Simulation summary

SiF(a) → F(a) + Si(a) dissociation step on the Ru(0001) facet by r2SCAN+rVV10//rev-vdW-DF2 (remark: not checked against measurements) => reaction energy (each species adsorbed separately) 1.24 eV
GaN(10-10) clean surface, reaction NH3(g) → NH2* + H* (dissociative adsorption; NH2 goes to the Ga atom and H to the N atom) at two bonded surface atoms (bare Ga and bare N), 1.32 nm² cell by RPBE//r2SCAN+rVV10 (remark: not checked against measurements; a state may be no true minimum) => reaction energy (from the separated reactants to the product) -1.37 eV
bare W(110), reaction SiMe3(NEt2) → C7H18NSi* + H* (by C-H scission; SiMe3(NEt2) = (diethylamino)trimethylsilane), 1.13 nm² cell by RPBE//r2SCAN+rVV10 (remark: not checked against measurements) => reaction energy (from the separated reactants to the adsorbed products, with the surface annealed) 0.32 eV
the reaction AlH(Cp)* → Al(Cp)* + H* on Al-terminated γ-TiAl(110) by rev-vdW-DF2 (remark: this method puts whole depositions too far uphill) => reaction energy (each species adsorbed separately) -0.45 eV
HI* + O* -> OH* + I* step on the Rh(111) slab by rev-vdW-DF2 (remark: not checked against measurements) => reaction energy (each species adsorbed separately) -1.74 eV
(0001)-oriented β-Si3N4 surface exposing 6.0 Si-H sites/nm² and 6.0 NH sites/nm², reaction Si-H* + aniline → Si-NHPh* + H2, 1.50 nm² cell by r2SCAN+rVV10 (remark: not checked against measurements) => reaction energy (from the separated reactants to the adsorbed products) -0.72 eV, reaction energy (from the separated reactants to the separated products) -0.64 eV, desorption energy of the gaseous product 0.09 eV
the reaction Ti(NH)Br3* → Ti(HBr)NBr2* on N/Ti-terminated TiN(100) by RPBE//rev-vdW-DF2 (remark: this method puts whole depositions too far uphill; a bond is so stretched that an adsorbate may be little more than its pieces) => reaction energy (each species adsorbed separately) 2.18 eV
Mo(110) with 3.6 F/nm² on the terrace, etch step *MoF4 + *F → MoF5(g) (the Mo is an adatom, and takes F from the terrace), 1.12 nm² cell by rev-vdW-DF2//r2SCAN+rVV10 (remark: not checked against measurements; its electronic state is in doubt) => reaction energy (to the adsorbed products, before desorption) 0.75 eV
a-Si2N2O with mixed termination (1.7 NH2 + 3.4 OH + 3.4 NH per nm²), reaction O-H* + SiH3Cl → O-SiH3* + HCl, 1.18 nm² cell by rev-vdW-DF2//r2SCAN+rVV10 (remark: not checked against measurements; its edge-sharing tetrahedra may be unusually reactive; one patch of a glass that a learned potential made; the slab has a lower form) => reaction energy (from the separated reactants to the adsorbed products) -0.33 eV, reaction energy (from the separated reactants to the separated products) -0.20 eV, desorption energy of the gaseous product 0.13 eV
clean Si(001)-2×1, reaction C (adatom) + Si (top layer) → C (top layer) + Si (adatom) (an adatom's exchange into the top layer), 2.36 nm² cell by RPBE//r2SCAN+rVV10 (remark: not checked against measurements) => reaction energy -0.47 eV
the reaction Ru(dmbd)(CO)* → Ru(dmbd)* + CO* on Ru/Si-terminated CsCl-type RuSi(110), dmbd: 2,3-dimethylbutadiene by RPBE//rev-vdW-DF2 (remark: this method puts whole depositions too far uphill) => reaction energy (each species adsorbed separately) 0.12 eV
amorphous HfO2 with 6.7 OH per 100 Å² of surface, reaction O-H* + Ru(EtCp)(NC4H4) → O-Ru(NC4H4)* + EtCpH (Ru(EtCp)(NC4H4) = (ethylcyclopentadienyl)(pyrrolyl)ruthenium), 1.19 nm² cell by r2SCAN+rVV10 (remark: not checked against measurements; one patch of a glass that a learned potential made) => reaction energy (from the separated reactants to the adsorbed products) -0.41 eV, reaction energy (from the separated reactants to the separated products) 0.84 eV, desorption energy of the gaseous product 1.24 eV